Formula	Space group	Case	Functional	Remark	Result
Sc₄O₅	I4/m	(130) face	r2SCAN	on (130), nearest to Sc	DFT-r2SCAN reaction barrier for H₂ dissociation starting from the free molecule and clean surface 0.028 eV
Zr₂CuGe₄	Cmcm	-	r2SCAN	-	compression modulus 122 GPa
NdAu2Al3	P6/mmm	-	r2SCAN	4f moments left out	net magnetic moment μ 0.00 Bohr magnetons per atom
Mg₅Se₄S	Immm	-	HSEsol	-	calculated direct band gap 2.69 eV; ρ 4.00 g/cc; energy relative to competing phases 8 meV per atom
Hf₄PdAg	P4/mmm	-	PBEsol	-	compression modulus 136 GPa
TaW₇	Im3̄m	(321) face	r2SCAN	-	γ_surf 3.82 J/m^2
Ga₂Al₄O₉	P3̄c1	-	an optimally tuned hybrid (PBE-based)	-	tuned fraction of short-range exact exchange 31.4 %; spread of the Wannier function used for tuning 1.06 Å²
Ti4N5	I4/m	(001) surface	RPBE	-	RPBE adsorption energy of H₂O -0.41 eV
pyrochlore Cd₂Ta₂O₇	-	-	derived from HSE06, and from the study of self-trapping (r²SCAN, with the carrier's self-interaction removed), with any spin-orbit correction	-	calculated band gap (including any spin-orbit correction) minus the self-trapped hole level depth 1.95 eV
LaMnSbO₆	P312	(101̄2) face	r²SCAN+U	-	γ_surf 1.31 J/m^2
Rb₂ZrO(P₂O₇)	Pnma	(100) face	r2SCAN	-	adsorption energy of H from the exchange-correlation functional chosen for this run 2.53 eV
Sr₂Zn₃As₂O₂	I4/mmm	-	r2SCAN	-	ρ 5.81 g/cc; energy relative to competing phases -4 meV per atom; atomization energy per atom 3.64 eV atom⁻¹